Calculations on a surface Ru atom (bonded to 9 Ru, and to S of the adsorbate; level with the adsorbate-free surface's top heavy atom; one of 2 alike) beside reacted MeSH (split into CH3S (on Ru) and H (on Ru)) on bare Ru(0001) surface (θ = 0.99 nm⁻²) with r2SCAN+rVV10 (remark: other products may be lower) yield a shortest Ru–Ru bond length of 2.59 Å, a length of the longest ruthenium–ruthenium bond of 2.81 Å and a d(Ru–S_ads) of 2.28 Å.